Computed values

CaMg14Ta [P-6m2] by rev-vdW-DF2 => density of states within about 0.4 eV of the Fermi energy 0.593 states/eV per atom
PtNi3Si4 [P2_1], under uniaxial strain of +4.5% in the [001] direction by PBE => density of states within about 0.4 eV of the Fermi energy 0.293 states/eV per atom, stress along the uniaxial loading direction (positive for tension) 4.214 GPa
Ti4Hf4CN7 [Amm2] by PBEsol => density of states within about 0.4 eV of the Fermi energy 0.331 states/eV per atom
In4Al2N5P [P3m1], lattice fixed to that of Ga4Al2N5P by LDA => density of states within about 0.4 eV of the Fermi energy 0.039 states/eV per atom
Mn3PtO [P-4m2], +1.6% uniaxial strain along [110] by PBEsol (remark: doubtful: the cells may differ in a second way, such as a distortion that only some of them made, so their differences needn't come from the stated change) => density of states within about 0.4 eV of the Fermi energy 0.900 states/eV per atom, spin polarisation near the Fermi level 2.95 %, maximum local spin moment 2.784 μB, strain energy per atom 0.865 meV per atom
WReS2Se2 [Pm], +1.5% equibiaxial strain in (001) by r2SCAN => density of states within about 0.4 eV of the Fermi energy 0.389 states/eV per atom
TiV3O8 [Cm], (001)-plane biaxial strain: -3.6%, cell clamped out of plane by LDA => density of states within about 0.4 eV of the Fermi energy 0.429 states/eV per atom, spin polarisation near the Fermi level 68.85 %, maximum local spin moment 1.045 μB
Mg3FeB8 [Cmmm], (001)-plane biaxial strain: +1.5%, cell clamped out of plane by PBE => density of states within about 0.4 eV of the Fermi energy 0.323 states/eV per atom, spin polarisation near the Fermi level -6.61 %, maximum local spin moment 1.893 μB, strain energy per atom 4.453 meV per atom, mean in-plane stress σ∥ (positive = tensile) 5.118 GPa
CuZnO2 [P3m1], under +1.12% shear between [1-100] and [0001] by r2SCAN+D4 => density of states within about 0.4 eV of the Fermi energy 0.684 states/eV per atom
Hf3Nb3Al2C4 [P-3m1], +1.5% uniaxial strain along [0001], other dimensions held by PBE => density of states within about 0.4 eV of the Fermi energy 0.318 states/eV per atom, strain energy per atom 2.724 meV per atom, stress along the uniaxial loading direction (positive for tension) 4.465 GPa
Pb3P2As4Cl4 [P3m1] by r2SCAN+rVV10 => density of states within about 0.4 eV of the Fermi energy 0.167 states/eV per atom
Heusler VMn2Al [Fm-3m] by PBEsol (remark: doubtful) => density of states within about 0.4 eV of the Fermi energy 0.695 states/eV per atom, maximum local spin moment 1.343 μB [experiment: ordered moment = 1.5 μB (L21, for Mn, 298 K, neutron powder diffraction)]
Nb4AlC3 [P63/mmc], at 4 GPa by PBE => density of states within about 0.4 eV of the Fermi energy 0.294 states/eV per atom
Zr2Pd5Zn5 [Cm], -0.8% equibiaxial strain in (001) by PBE => density of states within about 0.4 eV of the Fermi energy 0.516 states/eV per atom, strain energy per atom 1.226 meV per atom, mean in-plane stress σ∥ (positive = tensile) -1.595 GPa
Pb6C5Ge [P3m1] by rev-vdW-DF2 => density of states within about 0.4 eV of the Fermi energy 0.224 states/eV per atom
HfWVC3 [P-3m1], P = 10 GPa by PBEsol => density of states within about 0.4 eV of the Fermi energy 0.415 states/eV per atom